First-principles data

formula, symmetry, method, remark, formation enthalpy [eV per atom]
VWN2, P-6m2, DFT-LDA, doubtful: it includes the strain energy of another functional's geometry, -1.10
monoclinic ordered PtGe0.125Si0.875, #6, r2SCAN meta-GGA, doubtful: it includes the strain energy of another functional's geometry, -0.66
tetragonal PbTi2HfS6, #123, r2SCAN meta-GGA, doubtful: it includes the strain energy of another functional's geometry, -0.86
orthorhombic Nb3VO8, #65, DFT-LDA, not the ground state; doubtful: it includes the strain energy of another functional's geometry, -2.91
hP12-WB2, -, rev-vdW-DF2, doubtful: it includes the strain energy of another functional's geometry, -0.34
rhombohedral ordered CdSn0.5Ge0.5O3, #146, DFT (PBE), -, -1.35
tetragonal MnFe2Al, #139, DFT-LDA, doubtful: it includes the strain energy of another functional's geometry, -0.23
orthorhombic ordered In0.5Ga0.5Se0.25Te0.75, #42, WC, doubtful: it includes the strain energy of another functional's geometry, -0.31